First-principles data

Compound & Case & Method & Near-Fermi-level density of states (DOS, window half-width ≈ 0.2 eV) [states/eV per atom] \\
\hline
CsPtF$_6$ & slab model of the (11$\bar{2}$0) surface, approximately 8 Å thick, indexed in the ordered unit cell, with Cl on the outermost F sites & GGA-PBEsol & 0.742 \\